{"compound": "α-Al2O3", "space_group": "R-3c", "system": "C on Al's site next to N on O's site, charge 0", "method": "DFT-r2SCAN", "remark": "such values missed their lab check", "initial-state O 1s BE shift vs. pristine bulk (one atom at 3.2 Å from the defect center, lower-valued of 2 distinct environments there) [eV]": 0.11, "initial-state ΔE_B(O 1s) w.r.t. perfect crystal (one atom at r = 3.2 Å from defect center, higher-valued of 2 site types at this r) [eV]": 0.21, "initial-state O 1s BE shift vs. pristine bulk (one atom at 3.3 Å from the defect center, lower-valued of 2 distinct environments there) [eV]": -1.23, "initial-state ΔE_B(O 1s) w.r.t. perfect crystal (one atom at r = 3.3 Å from defect center, higher-valued of 2 site types at this r) [eV]": 0.09}
{"compound": "cubic indium(III) oxide", "system": "In-site Ga neighboring interstitial O (Ga_{In}–O_{i}), 0 charge state, on the indium site with 6 oxygen neighbors between 2.13 and 2.23 Å", "method": "DFT-r2SCAN", "remark": "such values missed their lab check", "initial-state O 1s core-level binding energy shift relative to the pristine crystal for an atom 1.0 Å from the defect center [eV]": 1.21, "O 1s E_B(defective) − E_B(pristine), initial state only, single atom, 3rd highest value of 3 kinds of site at 2.1 Å from the defect centre [eV]": -0.12, "initial-state O 1s core-level binding energy shift relative to the pristine crystal for an atom 2.1 Å from the defect center (2nd highest value among 3 inequivalent site types at that distance) [eV]": -0.05, "initial-state O 1s core-level binding-energy shift relative to the perfect crystal (single atom 2.1 Å from the defect center, highest value among 3 inequivalent sites at that distance) [eV]": 1.79, "initial-state O 1s core-level binding energy shift relative to the pristine crystal for an atom 2.3 Å from the defect center [eV]": -0.09, "initial-state O 1s core-level binding energy shift relative to the pristine crystal for an atom 2.4 Å from the defect center [eV]": 0.11}
{"compound": "monoclinic zirconium dioxide", "system": "O-site C neighboring Zr-site Si (CO–SiZr), -2 charge state, on the oxygen site with 4 zirconium neighbors between 2.15 and 2.27 Å", "method": "DFT-r2SCAN", "remark": "such values missed their lab check", "initial-state ΔE_B(O 1s) w.r.t. perfect crystal (one atom at r = 3.2 Å from defect center, higher-valued of 2 site types at this r) [eV]": -0.33, "initial-state O 1s core-level binding energy shift relative to the pristine crystal for an atom 3.4 Å from the defect center [eV]": -0.35, "initial-state O 1s core-level binding energy shift relative to the pristine crystal for an atom 3.7 Å from the defect center [eV]": -0.52, "initial-state O 1s core-level binding energy shift relative to the pristine crystal for an atom 3.9 Å from the defect center [eV]": -0.39, "initial-state O 1s core-level binding energy shift relative to the pristine crystal for an atom 5.0 Å from the defect center [eV]": -0.58}
{"compound": "monoclinic HfO2", "space_group": "P21/c", "system": "C on O's site next to F on O's site, charge -1, on the O site with 4 Hf at 2.14 to 2.25 Å and the O site with 3 Hf at 2.04 to 2.14 Å", "method": "DFT-r2SCAN", "remark": "such values missed their lab check", "initial-state O 1s core-level binding energy shift relative to the pristine crystal for an atom 3.3 Å from the defect center [eV]": -0.20, "initial-state O 1s core-level binding energy shift relative to the pristine crystal for an atom 4.0 Å from the defect center [eV]": -0.08, "initial-state O 1s core-level binding energy shift relative to the pristine crystal for an atom 4.8 Å from the defect center [eV]": -0.48}
{"compound": "beta-gallium(III) oxide", "space_group": "C2/m", "system": "Ga vacancy neighboring a H interstitial defect (V_{Ga}–H_{i}), charge state -2, three Ga sites with 4, 4 and 4 O neighbours at 1.84–1.87, 1.84–1.87 and 1.84–1.87 Å respectively", "method": "DFT-r2SCAN", "remark": "such values missed their lab check", "ΔE_B(O 1s) relative to the perfect crystal (initial state, mean of 2 atoms 1.5 Å from the defect centre) [eV]": -0.47, "initial-state O 1s core-level binding energy shift relative to the pristine crystal for an atom 1.7 Å from the defect center [eV]": -1.22, "initial-state O 1s core-level binding energy shift relative to the pristine crystal for an atom 2.5 Å from the defect center [eV]": -1.14, "initial-state O 1s BE shift vs. pristine bulk (one atom at 2.6 Å from the defect center, lower-valued of 2 distinct environments there) [eV]": -1.16, "oxygen 1s initial-state chemical shift in binding energy, referenced to the perfect lattice and averaged over the 2 atoms in the higher-valued of 2 distinct sets lying 2.6 Å from the centre of the defect [eV]": -0.84, "initial-state O 1s core-level binding energy shift relative to the pristine crystal for an atom 3.2 Å from the defect center [eV]": -1.30}
{"compound": "wurtzite zinc oxide", "system": "Zn-site Mg neighboring Zn-site Mg (MgZn–MgZn), q = 0", "method": "DFT-r2SCAN", "remark": "such values missed their lab check", "initial-state O 1s core-level binding energy shift relative to the pristine crystal for an atom 1.1 Å from the defect center [eV]": -0.50, "initial-state O 1s core-level binding energy shift relative to the pristine crystal for an atom 2.1 Å from the defect center [eV]": -0.24, "ΔE_B(O 1s) relative to the perfect crystal (initial state, mean of 2 atoms 2.6 Å from the defect centre) [eV]": -0.25, "ΔE_B(O 1s) relative to the perfect crystal (initial state, mean of 2 atoms 3.1 Å from the defect centre) [eV]": -0.26, "initial-state O 1s core-level binding energy shift relative to the pristine crystal for an atom 3.4 Å from the defect center [eV]": -0.24}
{"compound": "rutile GeO2", "space_group": "P42/mnm", "system": "Mo on Ge's site, charge +2", "method": "DFT-r2SCAN", "remark": "such values missed their lab check", "oxygen 1s initial-state chemical shift in binding energy, referenced to the perfect lattice and averaged over the 4 atoms in the higher-valued of 2 distinct sets lying 3.4 Å from the centre of the defect [eV]": 0.68}
{"compound": "low quartz (silica)", "system": "O-site S neighboring Si-site Zr (SO–ZrSi), q = 0", "method": "DFT-r2SCAN", "remark": "such values missed their lab check", "initial-state O 1s core-level binding energy shift relative to the pristine crystal for an atom 4.0 Å from the defect center [eV]": -0.07, "initial-state O 1s core-level binding energy shift relative to the pristine crystal for an atom 4.1 Å from the defect center [eV]": 0.43, "initial-state Si 2p core-level binding energy shift relative to the pristine crystal for an atom 5.0 Å from the defect center [eV]": 0.24}